Within r2SCAN, tetragonal scandium titanium nitride ScTi4N4 in I4/m is found to have an elastic shear modulus of 154 GPa and an elastic modulus (E) of 376 GPa.

Within r2SCAN+rVV10, triclinic In3Al3SiS8 in P-1 is found to have an elastic shear modulus of 10 GPa and an elastic modulus (E) of 26 GPa.